Computed values

crystal; symmetry; case; theory; remark; result
Ta5AgIn4; P4/mmm, tetragonal; under 4 GPa pressure; LAK; -; density of states within about 0.2 eV of the Fermi level 0.498 states/eV per atom
Sc3VRu4; R-3m, rhombohedral; -; DFT-r2SCAN; -; density of states within about 0.2 eV of the Fermi level 0.527 states/eV per atom
Ti2Co3Ir; R-3m, rhombohedral; -; DFT (LDA); -; density of states within about 0.2 eV of the Fermi level 1.412 states/eV per atom
Ni3Mn3Ga2; Pmmm, orthorhombic; -; DFT-PBEsol; not the ground state; "density of states within about 0.2 eV of the Fermi level 0.854 states/eV per atom; spin polarisation near the Fermi level -6.08 %; shear modulus (Hill average) 65.42 GPa; Young's modulus (Hill average) 172.4 GPa; largest spin moment on one atom 3.048 μB; Poisson's ratio (Hill average) 0.318"
SnTe2; R-3m, rhombohedral; -; rVV10; -; "density of states within about 0.2 eV of the Fermi level 0.676 states/eV per atom; energy relative to the pyrite structure 29.92 meV/atom"
NpSe; Pm-3m, cubic; -; PBEsol+D3(BJ); -; "density of states within about 0.2 eV of the Fermi level 2.518 states/eV per atom; mean Fermi velocity 1.475 10⁵ m/s; spin polarisation near the Fermi level 85.31 %; shear modulus (Hill average) 59.60 GPa; Young's modulus (Hill average) 151.1 GPa; elastic constant C11 173.0 GPa"
BaIrF6; R-3m, rhombohedral; -; DFT-r2SCAN; -; "density of states within about 0.2 eV of the Fermi level 0.708 states/eV per atom; spin polarisation near the Fermi level -99.96 %; largest spin moment on one atom 0.721 μB"
K2CrCl2Br2; I4/mmm; -; TASK; -; "density of states within about 0.2 eV of the Fermi level 0.139 states/eV per atom; spin polarisation near the Fermi level 100 %; largest spin moment on one atom 3.943 μB"
CdCuZn2Se4; I-42m, tetragonal; lattice parameters set to MgCuZn2Se4 values; DFT (LDA); -; density of states within about 0.2 eV of the Fermi level 0.533 states/eV per atom
CoNi5Cu4; P4/mmm, tetragonal; -; PBEsol+SOC; -; "density of states within about 0.2 eV of the Fermi level 1.097 states/eV per atom; largest spin moment on one atom 1.647 μB; largest orbital moment on one atom, in size 0.076 μB"
fluorite-type PtSn2; Fm-3m, cubic; ε_biax = +1.5% in the (111) plane; MS1; -; "density of states within about 0.2 eV of the Fermi level 0.326 states/eV per atom; mean Fermi velocity 8.871 10⁵ m/s; energy relative to the unstrained cell 5.285 meV/atom; mean in-plane stress, positive in tension 2.464 GPa"
Pd4Ag5; Immm, orthorhombic; +3% biaxial strain in (100), no Poisson relaxation; DFT-PBEsol; -; "density of states within about 0.2 eV of the Fermi level 0.504 states/eV per atom; energy relative to the unstrained cell 27.44 meV/atom; mean in-plane stress, positive in tension 8.539 GPa"
211 MAX phase Ti2AlC; -; +1% uniaxial strain parallel to [0001]; DFT-r2SCAN; -; "density of states within about 0.2 eV of the Fermi level 0.328 states/eV per atom; energy relative to the unstrained cell 1.182 meV/atom; uniaxial stress, positive in tension 2.703 GPa"
Mo3CrAl2C2; P3m1, trigonal; -; TPSS; -; density of states within about 0.2 eV of the Fermi level 0.644 states/eV per atom
ordered Cs0.5Rb1.5CuSn; Pm, monoclinic; -; HSE03; -; density of states within about 0.2 eV of the Fermi level 0.591 states/eV per atom
Fe6Co; R-3m, rhombohedral; under 4.5 GPa pressure; BEEF-vdW; -; "density of states within about 0.2 eV of the Fermi level 0.764 states/eV per atom; spin polarisation near the Fermi level 32.28 %; largest spin moment on one atom 2.464 μB"
HfPd2In; P4/mmm; -; DFT-r2SCAN; -; "density of states within about 0.2 eV of the Fermi level 0.458 states/eV per atom; mean Fermi velocity 4.604 10⁵ m/s; shear modulus (Hill average) 37.75 GPa; Young's modulus (Hill average) 103.1 GPa; elastic constant C11 175.0 GPa; elastic constant C12 123.3 GPa"
TiTa2Mo; P4/mmm, tetragonal; -; WC; -; "density of states within about 0.2 eV of the Fermi level 1.395 states/eV per atom; mean Fermi velocity 3.788 10⁵ m/s"
PbCoS2; P4/nmm, tetragonal; lattice parameters set to BaCoS2 values; DFT-PBEsol; -; density of states within about 0.2 eV of the Fermi level 0.745 states/eV per atom
MnRhCoGe; F-43m, cubic; +2% uniaxial deformation along [111], cell otherwise fixed; DFT-r2SCAN; -; "density of states within about 0.2 eV of the Fermi level 0.279 states/eV per atom; mean Fermi velocity 6.425 10⁵ m/s; spin polarisation near the Fermi level 67.19 %; largest spin moment on one atom 3.640 μB; orbital moment of the most magnetic element 0.017 μB; energy relative to the unstrained cell 5.103 meV/atom"
Ti3Sn2N5; C2/m, monoclinic; -; DFT-HSE06; -; density of states within about 0.2 eV of the Fermi level 0.324 states/eV per atom
NiAs-type TiTe; P6_3/mmc, hexagonal; under 1.5 GPa pressure; N12; -; "density of states within about 0.2 eV of the Fermi level 0.533 states/eV per atom; mean Fermi velocity 2.235 10⁵ m/s"
ordered HfCoSi0.5Ge1.5; Amm2, orthorhombic; -; DFT-HSE06; -; density of states within about 0.2 eV of the Fermi level 0.307 states/eV per atom
Pd2Pt4Ge3; Amm2, orthorhombic; +2% uniaxial strain parallel to [010]; DFT (LDA); -; density of states within about 0.2 eV of the Fermi level 0.237 states/eV per atom
Lu6MnAs2; P-62m, hexagonal; -; DFT-PBEsol; -; "density of states within about 0.2 eV of the Fermi level 0.668 states/eV per atom; largest spin moment on one atom 0.799 μB"
ZrTa3; Fm-3m, cubic; lattice parameters set to TiTa3 values; sX-LDA; -; "density of states within about 0.2 eV of the Fermi level 1.259 states/eV per atom; mean Fermi velocity 5.774 10⁵ m/s"
TaP; Cmcm, orthorhombic; -; DFT-r2SCAN; -; "density of states within about 0.2 eV of the Fermi level 0.390 states/eV per atom; mean Fermi velocity 5.602 10⁵ m/s"
SrMg5; P6/mmm, hexagonal; -; DFT-PBEsol; -; density of states within about 0.2 eV of the Fermi level 0.566 states/eV per atom
Nb3W3Ga2; R32, rhombohedral; -; DFT-PBEsol; -; density of states within about 0.2 eV of the Fermi level 1.014 states/eV per atom
SnGe2S4Te2; Cm, monoclinic; lattice parameters set to Ti2SnS4Te2 values; r²SCAN+rVV10; -; density of states within about 0.2 eV of the Fermi level 0.214 states/eV per atom
CsTlTaCl6; P3m1; -1.5% biaxial strain in the (0001) plane; DFT (LDA); -; density of states within about 0.2 eV of the Fermi level 1.004 states/eV per atom
ordered Sr0.5Ca0.5PdAl2Si; C2, monoclinic; ε_biax = +2.4% in the (100) plane; MN15-L; -; density of states within about 0.2 eV of the Fermi level 0.253 states/eV per atom